Simulation summary

scalar-relativistic r2SCAN run on pair of neutral Os and Ir atoms in vacuum, lowest electronic state found, unrestricted calculation finished: mean-square total spin ⟨S²⟩ at a distance of 0.45 Å = 0.75, mean-square total spin ⟨S²⟩ at a distance of 0.5 Å = 3.76, mean-square total spin ⟨S²⟩ at a distance of 0.6 Å = 3.76, mean-square total spin ⟨S²⟩ at a distance of 0.7 Å = 8.76, mean-square total spin ⟨S²⟩ at a distance of 0.8 Å = 8.76, mean-square total spin ⟨S²⟩ at a distance of 0.9 Å = 8.76